Computed values

[rev-vdW-DF2] atomic H adsorbed on Al-terminated Al3Ti(110) precovered with 17.1 Al per nm², 1.4 nm² cell: d(H_ads–Al_surf), shortest = 1.80 Å